[r²SCAN] Ca2CuZn2P3 in P63/mmc: Cu 3d electron count per atom (filled states) = 9.8, centre of gravity of the occupied Cu 3d states with respect to the top of the valence band = -3.57 eV, Zn 3d electron count per atom (filled states) = 10, centre of gravity of the occupied Zn 3d states with respect to the top of the valence band = -8.09 eV, P 3p electron count per atom (filled states) = 4.8, centre of gravity of the occupied P 3p states with respect to the top of the valence band = -3.54 eV
[r²SCAN] TiV2Cr2 in Cmcm: average atomic basin volume of titanium from Bader analysis = 11.0 Å³, average atomic basin volume of vanadium from Bader analysis = 13.3 Å³, average atomic basin volume of chromium from Bader analysis = 15.6 Å³
[r²SCAN] Ti4GeC2Se in P-6m2 (remark: metallic, and in good metals electrons carry most of the heat): ratio of bulk to shear moduli (K/G) = 1.39, longitudinal wave speed cL = 7.56 km/s, sound velocity vT (shear mode) = 4.58 km/s, average speed of sound = 5.06 km/s, Debye temperature θD = 635 K, minimal lattice thermal conductivity (k_min) = 1.6 W/m-K
[r²SCAN] TaRu2Zn in Fm-3m: real permittivity ε′ at 633 nm = 17, absorptive part ε2 of the complex permittivity for 633 nm light = 22
[r²SCAN] Sc3Pd4Ge2Si2 in Immm: average atomic basin volume of scandium from Bader analysis = 11.3 Å³, average atomic basin volume of palladium from Bader analysis = 18.9 Å³, average atomic basin volume of germanium from Bader analysis = 22.3 Å³, average atomic basin volume of silicon from Bader analysis = 13.8 Å³
[r2SCAN+U+rVV10] NaBiMnCl6 in P-31c: zz component of the Cl electric-field-gradient tensor in its principal axis system = -8.80 ×10²¹ V/m², Cl-site field-gradient asymmetry parameter = 0.65, unsigned quadrupole coupling constant (QCC) of Cl = 17.4 MHz, position of the highest-frequency peak in the chlorine NQR spectrum = 9.28 MHz
[r²SCAN] Zr6SiBi2 in P-62m: density of states at the Fermi level with spin-orbit coupling = 0.36 per eV per atom
[r2SCAN shifted to the HSE06 gap] Li6RuN4 in P42/nmc: ordinary index no at 589 nm (E ⊥ c) = 4.11, refractive index nc at 589 nm = 3.40